Simulation summary

With r²SCAN, we obtain for In8Ga4PNSb10 (P3m1) (remark: doubtful: the cell and its end members may not have kept one structure) an alloy formation enthalpy from the P3m1 parent compounds In4Ga2PSb5 and In4Ga2NSb5 of 1.691 meV/atom.